[DFT (PBE)] WMoS4, freestanding sheet, biaxial strain ε∥ = -0.5%: lowest optical phonon at the zone centre (negative if imaginary) = 142.8 cm⁻¹